First-principles data

| Formula | Symmetry | Case | Theory | Result |
|---|---|---|---|---|
| TiMgGa | P63/mmc | - | DFT-LDA | density of states N(E) averaged over approximately EF ± 0.4 eV 0.645 states/eV per atom |
| TiSiO4 | I41/amd | - | HSE06 hybrid DFT | mean atomic volume 9.6 Å^3/atom |
| GaYSiGe | #123 | 2 + 2 superlattice | HSE06 hybrid DFT | computed energy gap 0.00 eV |
| Ni2AsSe2 | - | two-dimensional (2D) nanosheet, two layers, parallel, Se over As | MVS | computed energy gap 0.00 eV |